DFT results

We ran PBEsol on the Bi_Ta defect in trirutile Ta2VO6 (substituted fraction x = 1/8) (remark: not the ground state) and found that its calculated electronic gap between occupied and empty levels is 0.000 eV.
When the Ti_Sc defect in As1 Sc2 Sn1 (R-3m) (substituted fraction x = 1/14) is calculated with HSE06, the DOS within ~0.4 eV of EF is 0.327 states/eV per atom.